First-principles data

| formula | symmetry | theory | calculated E_gap [eV] | experiment |
|---|---|---|---|---|
| monoclinic HfO2 | P21/c | DFT-LDA | 3.9 | band gap = 5.8 eV (monoclinic) |